Calculated properties

We ran r2SCAN+rVV10 on the reaction SiH3Cl(g) → SiH2Cl* + H* (dissociative adsorption) at neighbouring atoms of two dimers in one row (bare Si and bare Si) on clean Si(001)-(2×1) (2.36 nm² surface cell) (remark: this method missed its lab check on barriers; the path was followed in a higher electronic state) and found that its forward reaction barrier from the adsorbed state is 0.36 eV, its energy of the transition state above the separated reactants is -0.12 eV and its reverse barrier is 2.16 eV.
When the ligand transfer F* + SiHCl(CH3)2 → Cl* + SiHF(CH3)2, which hands Cl to a top Si atom (originally bonded to 3 O and 1 F) on α-cristobalite SiO$_2$(101) with an F coverage of 4.9 nm⁻² (1.63 nm² surface cell) is calculated with r2SCAN+rVV10 (remark: this method missed its lab check on barriers), the intrinsic barrier from the adsorbed state is 1.90 eV, the ΔE$_{TS}$ (relative to the separated reactants) is 1.48 eV, the E$_a$,rev (from the adsorbed products) is 1.63 eV and the overall barrier including desorption (largest rise from any state to a later one) is 1.90 eV.
When the etch step (*N)2(*NH)Ge(NH2) + HF(g) → (*N)2(*NH)GeF + NH3(g) (HF replacing NH2; Ge in place of the reacting Si atom) on (0001)-oriented β-Si$_3$N$_4$ covered by NH$_2$ and NH species at respective areal densities of 6.0 and 6.0 per nm² (1.50 nm² surface cell) is calculated with HSE06-D3(BJ)//r2SCAN+rVV10 with a CCSD(T) cluster correction (remark: r2SCAN+rVV10 missed its lab check on barriers; a higher saddle may lie on the way; the saddle covers only a later part of the step), the ΔE‡ relative to the adsorbed reactants is 1.08 eV and the ΔE$_{TS}$ vs. isolated reactants is 0.45 eV.
We ran r2SCAN+rVV10 on the reaction Cl* + H* → HCl(g) (recombinative desorption) at neighbouring atoms of two dimers in one row (Si-Cl and Ge-H) on Si$_{0.5}$Ge$_{0.5}$(001)-(2×1) at the Si in-plane lattice parameter (ε = −2.0%), otherwise clean (2.36 nm² surface cell) (remark: this method missed its lab check on barriers; one random arrangement of the alloy; the saddle may be that of another motion) and found that its E$_a$ is 1.88 eV, its activation energy of the reverse reaction starting from the adsorbed products is 0.10 eV and its overall energy barrier including desorption (largest rise from any state to a later one) is 2.17 eV.